Calculated properties

Q: What does DFT-r2SCAN give for lithium thallium arsenide (LiTl₂As) (R3m, #160)?
A: The magnetic moment is 0.00 μB per atom.